DFT results

formula & case & functional & remark & result \\
\hline
Si vacancy near the interface of SiO$_2$ on the polar faces of 4H-SiC (model 3) & depth 5.8 Å in 4H-SiC from interface 1, Si-face (0001) 4H-SiC/SiO$_2$, 4-fold C-coordinated site & DFT-HSE06 & one site in one model; this method missed its lab check & E$_t$ − E$_v$ (-2/-3), a-SiO$_2$ 5.35 eV; E$_C$ − E$_t$ (-2/-3, a-SiO$_2$) 2.12 eV \\
substitutional N on an O site near the amorphous SiO$_2$/amorphous InGaZnO$_4$ interface & 1.3 Å deep in the a-SiO$_2$ layer measured from interface 1, bonded to 2 Si and 1 Zn & DFT-HSE06 & one site in one model; this method missed its lab check & E$_t$ − E$_v$ (0/-1), a-SiO$_2$ 2.38 eV; E$_C$ − E$_t$ (0/-1, a-SiO$_2$) 5.09 eV \\
N vacancy close to the GaN(1-100)/SiO$_2$ interface & d = 6.2 Å from interface 1 into GaN, NN: 4 Ga & DFT-HSE06 & one site in one model; a metastable level; this method missed its lab check & E$_t$ − E$_v$ (+2/+1), a-SiO$_2$ 1.30 eV; E$_C$ − E$_t$ (+2/+1, a-SiO$_2$) 6.17 eV \\
oxygen at an interstitial site near the junction of monoclinic-phase ZrO$_2$(001) and amorphous SiO$_2$ & 3.6 Å into the monoclinic ZrO2 from interface 1, bonded to 1 O + 3 Zr at charge +2, bonded to 3 Zr at charge -2 & DFT-HSE06 & one site in one model; a metastable level; the defect moves or rebonds away from this site; its depth differs with its charge; this method missed its lab check & E$_t$ − E$_v$ (0/-1), a-SiO$_2$ 3.28 eV; E$_C$ − E$_t$ (0/-1, a-SiO$_2$) 4.19 eV \\
O vacancy near the nitrided SiO$_2$/Si(001) interface & site with 2 bonded Si neighbours, 0.9 Å into Si from interface 1 & DFT-HSE06 & one site in one model; one charge is only metastable; this method missed its lab check & E$_t$ − E$_v$ (0/-2), a-SiO$_2$ 6.07 eV; E$_C$ − E$_t$ (0/-2, a-SiO$_2$) 1.40 eV; ε(-1/-2) − E$_{VBM}$, Si 1.52 eV; (-1/-2) charge transition level below the CBM of Si -0.39 eV; E$_t$ − E$_v$ (-1/-2), a-SiO$_2$ 5.33 eV; E$_C$ − E$_t$ (-1/-2, a-SiO$_2$) 2.14 eV \\